DFT results

compound	space group	method	density of states N(E) averaged over approximately EF ± 0.4 eV [states/eV per atom]
Au5Cu7	C2/m	BEEF-vdW	0.279
NiAs-type IrSb	-	rMS-RPBEl	0.481